With harmonic transition-state theory on RPBE//rev-vdW-DF2, we obtain for CoH(PF3)3(ads) → CoH(PF3)2(ads) + PF3(ads) on Co(0001) a log10 of the forward rate constant in s⁻¹ at 200 °C of 5.7, a log10 of the forward rate constant in s⁻¹ at 300 °C of 6.9, a log10 of the forward rate constant in s⁻¹ at 400 °C of 7.7 and a log10 of the reverse rate coefficient in s⁻¹ per surface site at 300 °C, for unit coverages of the reacting species of 4.7.